Computed values

Q: What does PBEsol give for a neutral Au vacancy (site 5 of 5) in Au12Ag3Ga (P4/mmm) (32-atom cell, from the pure elements)?
A: The formation energy E_f is 0.42 eV.

Q: What does SevenNet-l3i5 (machine-learned potential) give for a neutral Fe vacancy (site 4 of 5) in NiPt₃Fe₈ (Pmmm) (48-atom cell, from the pure elements)?
A: The formation energy E_f is -0.09 eV.

Task: estimate the PBEsol result for a neutral Al-on-Ga antisite in Fe6Ga2Al (C2/m) (27-atom cell, from the pure elements).
Answer: formation energy E_f -0.23 eV

Q: What does PET-OMat-S (machine-learned potential) give for a neutral Se-on-Na antisite in Na2BaSiSe4 (I-42m) (32-atom cell, from the pure elements)?
A: The formation energy E_f is 3.07 eV.

Task: estimate the PET-MAD-S 1.6 (machine-learned potential) result for a neutral Ag vacancy in Ag₃Te (Pm-3m) (32-atom cell, Ag-rich).
Answer: formation energy E_f 0.06 eV

Q: What does vdW-DF2 give for a neutral In vacancy in Mg6ZnIn2 (P-62m) (27-atom cell, from the pure elements) (remark: doubtful: it includes the strain energy of another functional's geometry)?
A: The formation energy E_f is 0.38 eV.

Q: What does r2SCAN+rVV10 give for neutral interstitial O in Ta₃Mg₅N₈ (R-3m) (32-atom cell, from the pure elements)?
A: The formation energy E_f is 1.11 eV.

Q: What does WC give for a neutral Cs vacancy in IrKCs₂H₆ (Fm-3m) (40-atom cell, from the pure elements) (remark: doubtful: it includes the strain energy of another functional's geometry)?
A: The formation energy E_f is 2.94 eV.